Computed values

| Formula | Case | Method | Remark | Activation energy from the adsorbed reactant [eV] |
|---|---|---|---|---|
| reaction Ni(iPr-dad)2* → Ni(CH3CH(CH3)NCHCHNC(CH3)CH3)(iPr-dad)* + H* on Ni/Si-terminated NiSi(111) precovered with 3.9 CH3 per nm² | 1.54 nm² cell, iPr-dad: 1,4-diisopropyl-1,4-diazabutadiene | r²SCAN+rVV10//rev-vdW-DF2 | the same calculation in rev-vdW-DF2 missed its lab check on clean surfaces' barriers | 0.21 |